{"compound": "BaSr2AlO4F", "space_group": "I4/mcm", "system": "temperature: 600, carriers: electrons, doping: 19", "method": "AMSET, without screening, in r²SCAN with spin-orbit coupling", "μe (AMSET, 600 K) [cm² V⁻¹ s⁻¹]": 3, "AMSET thermopower at n = 10¹⁹ cm⁻³ and T = 600 K [μV/K]": -436, "(S²σ)_max (n-type, T = 600 K, AMSET) [μW/(cm K²)]": 3.2}